DFT results

| compound | system | theory | remark | result |
|---|---|---|---|---|
| hydroxylated α-Al2O3(0001), with 5.1 terminal OH and 5.1 bridging OH per nm² | C atom (bonded to O and 2 C; one of 2 alike) of intact adsorbed acetylacetone (enol), coverage 0.73 per nm² | r2SCAN ΔSCF on r2SCAN+rVV10 geometries | not checked against measurements; a bond of the surface opens; less sure, as electrons probably drifted into a level that the hole pulls down | carbon 1s core-level binding-energy shift relative to C bonded to O and 2 C in gaseous Hacac, C-O 1.25 Å, C-C 1.43 to 1.50 Å 0.85 eV; final-state (screening) part of the C 1s shift (relative to C bonded to O and 2 C in gaseous Hacac, C-O 1.25 Å, C-C 1.43 to 1.50 Å) -1.14 eV |
| low (α) cristobalite SiO2(101) with 4.9 Si-H per nm² | C atom (in C5H9O2; bonded to H, O and 2 C) of reacted acetylacetone (enol) (turned into C5H9O2 (with H from the slab, on Si)), surface coverage 0.61 nm⁻² | r2SCAN ΔSCF on r2SCAN+rVV10 geometries | not checked against measurements; other products may be lower | C 1s CLS (ref. C in gas-phase acacH, bonded to O and 2 C, heavy-neighbour distances 1.25, 1.43 and 1.50 Å) -0.89 eV; initial-state part of the C 1s shift (relative to C bonded to O and 2 C in gaseous Hacac, 1.25, 1.43 and 1.50 Å from its heavy neighbours) -0.27 eV; final-state (screening) part of the C 1s shift (relative to C bonded to O and 2 C in gaseous Hacac, 1.25, 1.43 and 1.50 Å from its heavy neighbours) -0.62 eV |
| bare Ru(0001) surface | C atom (bonded to O and Co, and to 3 Ru of the surface; one of 4 alike) of intact adsorbed dicobalt hexacarbonyl tert-butylacetylene, surface coverage 0.63 nm⁻² | RPBE ΔSCF on r2SCAN+rVV10 geometries | not checked against measurements; partly dissociated, with a bond stretched by over 18% | core-level C 1s binding-energy shift (relative to C bonded to O and Co in gaseous CCTBA, a mean over 6 such atoms, after adding the adsorbate-free surface's work function) -2.77 eV |
| hydroxylated monoclinic HfO2(-111) surface (2.3 terminal OH/nm², 2.3 bridging OH/nm²) | C atom (in C12H30HfN3; bonded to 2 H, N and C; one of 5 alike) of the adsorbed product of the step O-H* + Hf(NEt2)4 → O-Hf(NEt2)3* + HNEt2, surface coverage 0.76 nm⁻² | r2SCAN ΔSCF on r2SCAN+rVV10 geometries | not checked against measurements; the product may have lower forms | core-level C 1s binding-energy shift (relative to C bonded to 2 H, N and C in gaseous Hf(NEt2)4, a mean over 8 such atoms) -0.12 eV; initial-state part of the C 1s shift (relative to C bonded to 2 H, N and C in gaseous Hf(NEt2)4, a mean over 8 such atoms) 0.65 eV; final-state (screening) part of the C 1s shift (relative to C bonded to 2 H, N and C in gaseous Hf(NEt2)4, a mean over 8 such atoms) -0.77 eV |